First-principles data

| crystal | space group | case | functional | remark | result |
|---|---|---|---|---|---|
| elementary step CHCC(CH)CHC* + * → CHCCHC* + CHC* on Ru(101̄5) | - | - | optB88-vdW//rev-vdW-DF2 | not checked against measurements | ΔE of reaction with adsorbates at infinite separation -0.90 eV |
| solid V(NMe2)4 | - | molecular crystal, space group P-1, 4 formula units per primitive cell | r2SCAN-D4//rev-vdW-DF2 | the same calculation in rev-vdW-DF2 missed its lab check on differences between like compounds | electronic energy change on sublimation (no vibrational terms) 81.4 kJ/mol; molar sublimation enthalpy Δ_subH_m(298 K) 77.3 kJ/mol; D4 term of the sublimation energy excluding zero-point and thermal effects 53.2 kJ/mol |
| excess Al atom in non-crystalline Ta₄N | - | relaxed from the largest voids, site-averaged | r2SCAN meta-GGA | not checked against measurements; a learned potential made the glass | insertion energy relative to bulk Al -0.41 eV |
| SiOCH model surface of methylated a-SiO₂ (2.8 Si-CH₃/nm², 1.4 OH/nm²) | - | bis(cyclopentadienyl)ruthenium adsorbed on a full inhibitor layer of acetic acid (bound by AcOH + OH* → C2H3O2* + H2O; 0.7 per nm²), cell footprint 1.45 nm², gas pressure set to 10 Pa | transition-state theory on HSE06-D3(BJ)//r2SCAN+rVV10 | not checked against measurements; one patch of a glass that a learned potential made; the slab may have a lower form; with estimated vibrations | common logarithm of the fraction of sites occupied by the intact molecule at equilibrium at 250 °C, disregarding reactions -6.9 |
| amorphous indium gallium zinc oxide with an atomic ratio of In:Ga:Zn = 1:1:2 | - | In atom (bonded to 6 O; to 5 O without the defect; 3.84 Å from the defect) at an O vacancy (charge +2; the missing O was bonded to 3 In and 1 Zn; nearest metals In at 2.1 Å, In at 2.2 Å, Zn at 2.4 Å, In at 2.8 Å and Zn at 3.5 Å) | r2SCAN meta-GGA | not checked against measurements; a learned potential made the glass; includes a lasting rearrangement of the glass; without the cell's charged background, about 0.2 eV higher per unit of positive charge; with the core hole its sign may differ | In 1s binding energy shift without final-state effects, relative to the In average in the defect-free film 0.26 eV; ΔE_B(In 1s, initial state) with respect to the same site in the defect-free cell -0.16 eV |
| ZrCuGa | #194 | r2SCAN-relaxed structure | HSE06 hybrid DFT | the lattice has imaginary phonons at 295 K in one or more functionals | ballistic conductance per unit area across the (0001) plane 0.611 ×10¹⁵ S/m²; ballistic conductance per unit area across the (101̄0) plane 0.552 ×10¹⁵ S/m²; ballistic conductance per unit area across the (112̄0) plane 0.565 ×10¹⁵ S/m²; ballistic conductance per unit area across the (101̄1) plane 0.613 ×10¹⁵ S/m² |
| a-Ga-Zn-O (cation ratio Ga:Zn = 2:1) | - | O atom (bonded to 2 Ga and 1 Zn; to 3 Ga and 1 Zn without the defect; 3.86 Å from the defect) at interstitial H (charge +1; as a hydroxyl; nearest metals Zn at 2.3 Å, Ga at 2.4 Å, Zn at 2.6 Å, Zn at 2.8 Å and Ga at 3.1 Å) | r2SCAN meta-GGA | such values missed their lab check; a learned potential made the glass | ¹⁷O quadrupole coupling C_Q (eQV_zz/h) -3.43 MHz; EFG tensor asymmetry 0.78 |
| second intermediate in the aqueous cleavage of the Si-N bond of Si(CH3)(NH2)2-NHSiH3 (a cluster model of SiCN) by water | - | 3 further explicit waters, in pure water, associative path; at this point: adduct | B3LYP-D4/C-PCM | - | d(Si–N) for the bond to the leaving group 2.068 angstrom; interatomic distance between Si and O in the new bond 1.659 angstrom; ∠(new bond, bond to LG) 88 ° |